First-principles data

compound & case & method & remark & log10 of the rate constant from the adsorbed state in s⁻¹ at 250 °C \\
\hline
pristine TiN(100) & reaction LaCp3 → La(C5H5)2* + C5H5* (LaCp3 = tris(cyclopentadienyl)lanthanum) at a full inhibitor layer of butanethiol (bound by BuSH → C4H9S* + ½ H2; 5.6 per nm²), less one molecule per cell,, 1.78 nm² slab cell, gas phase at 10 Pa & transition-state theory on rev-vdW-DF2//r2SCAN+rVV10 & not checked against measurements; from a constrained structure, not a true saddle; the reference layer relaxed to a lower form; with estimated vibrations & -44.7 \\
a-HfO2 (6.7 OH/nm²) & reaction O-H* + Hf(NMe2)4 → O-Hf(NMe2)3* + HNMe2 (Hf(NMe2)4 = tetrakis(dimethylamido)hafnium) at a full inhibitor layer of benzotriazole (bound by benzotriazole + OH* → C6H4N3* + H2O; 4.2 per nm²), less one molecule per cell,, 1.19 nm² slab cell, gas phase at 10 Pa & transition-state theory on optB88-vdW//r2SCAN+rVV10 & not checked against measurements; a lower path may exist; a surface atom is drawn up, over an unknown barrier; an unconfirmed saddle; one patch of a glass that a learned potential made; with estimated vibrations & -11.4 \\